DFT results

We ran PBEsol on Mo₄Hf₅ (#164) (remark: without LO-TO splitting) and found that its highest Γ-point phonon frequency is 211 cm⁻¹.